Crystal	System	Theory	Remark	Result
anatase TiO₂ co-doped with 1 Ba and 2 Ta on Ti sites per 8 formula units	energetically preferred among sampled configurations, mechanically free	HSE06 on r²SCAN+rVV10 geometries	the same calculation in r2SCAN+rVV10 missed its lab check; the rutile cell is probably only metastable; the rutile cell is partly reconstructed; these methods wrongly put other TiO2 phases below rutile	energy relative to the rutile phase -143.2 meV per formula unit
bare TiN(100)	reaction [C5H7O2]* + Ru(chd)(CO)3 → [C5H7O2]Ru(chd)(CO)2* + CO (Ru(chd)(CO)3 = tricarbonyl(1,3-cyclohexadiene)ruthenium) at a full inhibitor layer of acetylacetone (enol) (bound by Hacac → C5H7O2* + ½ H2; 3.4 per nm²), less one molecule per cell,, 1.78 nm² cell	r²SCAN+rVV10	not checked against measurements; from a constrained structure, not a true saddle	transition-state energy (relative to the separated reactants) 1.99 eV
wurtzite Al₀.₇₅Sc₀.₂₅N alloyed with Gd at 4.17% of the cation sites	fully relaxed, single Al₃₄Sc₁₂Gd₂N₄₈ SQS	LDA	the same calculation in r2SCAN+rVV10 missed its lab check	optical permittivity perpendicular to c 5.34; optical permittivity along c 5.55
intermediate species in Si–O bond rupture through attack of OH⁻ on Si(OH)₃-OSi(OH)₃ (a molecular model of SiO₂) in aqueous medium	1 further explicit water, etchant at 1 mol/L, associative path; at this point: adduct	ωB97M-V/SMD//B3LYP-D4	-	Si-O Wiberg bond order (bond to the leaving group) 0.54; intrinsic atomic orbital charge on the central Si 1.87 e; intrinsic atomic orbital charge on the leaving O -1.05 e
perovskite BaTiO₃ with 1 Y and 1 Ta both substituting for Ti per 8 formula units	lowest-energy configuration found, zero stress, space group Cm, pseudocubic axes with a ≤ b ≤ c	PBEsol on r²SCAN+rVV10 geometries	not checked against measurements	mean Born effective charge of O along a -2.92 e; mean Born effective charge of O along b -2.92 e; mean Born effective charge of O along c -2.71 e
the aqueous cleavage of the Sn-O bond of Sn(OH)3-OSn(OH)3 (a cluster model of SnO2) by HF with H3O⁺	3 further explicit waters, etchant at 1 mol/L, its parts already together, a path on which the metal first binds the new group	PBE0-D3(BJ)/SMD//B3LYP-D4	this method missed its lab check; the change with temperature is unreliable; the metal has fewer neighbors than in many solids, so may react far more easily than its film; the metal may hold too few waters; ωB97M-V's barriers on metals are below measured ones; forms with a further bridge, which can be much lower, were left out	log10 of the Eyring rate per bond in s⁻¹ (80 °C, 1 mol/L of preassociated etchant) 6.7
amorphous HfO2 with 6.7 OH per nm²	reaction Hf(NMe2)4 → HfC8H24N4(H)* (in which the surface's O-H bond parts, with what it took from the surface in brackets; Hf(NMe2)4 = tetrakis(dimethylamido)hafnium) at a full inhibitor layer of aniline (bound by aniline + OH* → C6H6N* + H2O; 4.2 per nm²), 1.19 nm² cell, gas at 10 Pa	transition-state theory on optB88-vdW//r²SCAN+rVV10	not checked against measurements; one patch of a glass that a learned potential made; with estimated vibrations	Arrhenius activation energy of the reaction from the adsorbed state (250 °C) 1.46 eV; log10 of the rate constant of the reaction from the adsorbed state in s⁻¹ (250 °C) -5.0; log10 of the forward rate per site in s⁻¹, ignoring the reverse reaction (250 °C) -11.7
amorphous InGaZnO₄ surface with an OH density of 6.9 nm⁻²	reaction O-ZrCl3* + H2O → O-ZrCl2(OH)* + HCl (co-reactant's ligand exchange; following O-H* + ZrCl4 → O-ZrCl3* + HCl; the grafted Zr is bonded to one O and one OH of the surface), 1.16 nm² surface cell	RPBE//r²SCAN+rVV10	r2SCAN+rVV10 missed its lab check on barriers; a higher saddle may lie on the way; one patch of a glass that a learned potential made; other bonds change too; the reference surface relaxed to a lower form	activation barrier (from the adsorbed state) 0.95 eV; transition-state energy (relative to the separated reactants) 0.34 eV; reverse barrier (from the adsorbed products) 0.14 eV; overall barrier (largest rise from any state to a later one, desorption included) 0.95 eV
H-transfer step from adsorbed CHNH₂ to the Ru(0001) surface, CHNH₂* → CHNH* + H*	-	rev-vdW-DF2	-	N-H distance in the transition state (breaking bond) 1.33 Å; magnitude of the transition state's imaginary frequency (rigid slab) 1186 cm-1; net Bader charge on the adsorbate in the transition state -0.35 e; zero-point correction to the forward barrier -0.18 eV
Bi-doped m-HfO₂ (P21/c), 6.25 cat% Bi, with 1.56% compensating O vacancies	fully relaxed, single Hf₃₀Bi₂O₆₃ SQS	HSE06 on r²SCAN+rVV10 geometries	not checked against measurements	highest filled level relative to the polar Pca21 phase's (aligned at the anions) 0.07 eV; lowest empty level relative to the polar Pca21 phase's (aligned at the anions) -0.03 eV
bare W(110)	reaction [C8H20NSi]* + HfCp(NMe2)3 → NMe2* + [C8H20NSi]Hf(C5H5)(NMe2)2* (HfCp(NMe2)3 = (cyclopentadienyl)tris(dimethylamido)hafnium) at a full inhibitor layer of butyl(dimethylamino)dimethylsilane (bound by SiMe2(nBu)(NMe2) → SiC8H20N* + ½ H2; 2.0 per nm²), less one molecule per cell,, 1.48 nm² cell, gas at 10 Pa	transition-state theory on r²SCAN+rVV10	not checked against measurements; with estimated vibrations	log10 of the prefactor of the reaction from the adsorbed state in s⁻¹ (250 °C) 8.2; log10 of the rate constant of the reaction from the adsorbed state in s⁻¹ (250 °C) -14.4
amorphous Al2O3 with 7.2 OH per nm²	H2 adsorbed on a full inhibitor layer of methanethiol (bound by MeSH + OH* → CH3S* + H2O; 4.5 per nm²), 1.11 nm² cell	transition-state theory on HSE06-D3(BJ)//r²SCAN+rVV10	r2SCAN+rVV10 missed its lab check on layers' densities and losses; one patch of a glass that a learned potential made; the slab has a lower form	Arrhenius activation energy of molecular desorption (250 °C) 0.03 eV; log10 of the rate constant of molecular desorption in s⁻¹ (150 °C) 12.5; log10 of the rate constant of molecular desorption in s⁻¹ (250 °C) 12.6; log10 of the rate constant of molecular desorption in s⁻¹ (350 °C) 12.6; log10 of the rate constant of molecular desorption in s⁻¹ (450 °C) 12.6
gas-phase silylation Pt(MeCp)(CH3)3 + SiH2Cl2 → Pt(SiHCl2)(MeCp)(CH3)2 + CH4	-	PBE0-D3(BJ) on a saddle from the learned potential OrbMol-v2	not checked against measurements; DFT didn't confirm this saddle	transition-state electronic energy relative to the separated reactants (singlet path, step 1 of 2) 106.5 kJ/mol
gaseous Al(N(CH3)2)2I	10 Pa in N₂ carrier gas at 100 Pa	unimolecular rate theory on CCSD(T)//PBE0-D3(BJ)	the same calculation in ωB97M-V missed its lab check on main-group rates	log10 of the total one-step unimolecular decomposition rate in s⁻¹ (100 °C) -11.5; log10 of the total one-step unimolecular decomposition rate in s⁻¹ (200 °C) -6.2; log10 of the total one-step unimolecular decomposition rate in s⁻¹ (300 °C) -2.8; log10 of the total one-step unimolecular decomposition rate in s⁻¹ (400 °C) -0.4; temperature at which the total one-step unimolecular decomposition rate reaches 0.01 s⁻¹ 330 °C
hydroxylated (001) surface of anatase TiO₂ with 4.7 terminal OH groups per nm²	surface O atom (bonded to Ti, and to Ti of the adsorbate; level with the adsorbate-free surface's top heavy atom; one of 2 alike) beside the adsorbed product of the step O-H* + O-TiCl3* → (O)2TiCl2* + HCl (earlier: TiCl4 binds at O-H and loses Cl as HCl), adsorbate coverage of 0.78 per nm²	r²SCAN ΔSCF on r²SCAN+rVV10 geometries	its lab check passed, but had no case like this; the real surface's full reconstruction is left out; the product may have lower forms	core-level O 1s binding energy (from the vacuum level of the adsorbate-free surface, calibrated to one measured line) 536.06 eV; core-level O 1s binding-energy shift (relative to the substrate's own line) 0.41 eV; initial-state part of the O 1s shift (relative to the substrate's own line) 0.08 eV; final-state (screening) part of the O 1s shift (relative to the substrate's own line) 0.33 eV
wurtzite GaN with Li on 12.5% of the cation sites and Ta on 12.5% of the cation sites	stress-free, one quasi-random Ga36Li6Ta6N48 cell	r²SCAN+rVV10	not checked against measurements	lattice constant a 3.248 Å; lattice constant c 5.086 Å